bare θ-TaN(0001), ending in Ta, surface Ta atom (bonded to 3 N, and to Cl and Mo of the adsorbate; 0.1 Å above the adsorbate-free surface's top heavy atom) beside reacted MoCl5 (split into Cl2Mo (on Ta) and 3 × Cl (on Ta)), coverage 1.12 per nm²; PBEsol ΔSCF on r2SCAN+rVV10 geometries (remark: its lab check passed, but had no case like this; the surface is metastable, as it has a lower form; other products may be lower); binding energy offset of the tantalum 4f7/2 photoemission peak from the substrate's own peak -0.50 eV